Calculated properties

1. CrOs3 in Pmmn: HSE06 density of states within about 0.2 eV of the Fermi energy 0.598 states/eV per atom, modulus of rigidity (Hill average) 226.9 GPa, isotropic Young's modulus in the Voigt–Reuss–Hill (VRH) scheme 575.3 GPa, Poisson's ratio (Voigt–Reuss–Hill average) 0.268, v_L (polycrystal) 6.046 km s⁻¹, polycrystalline transverse sound velocity 3.405 km s⁻¹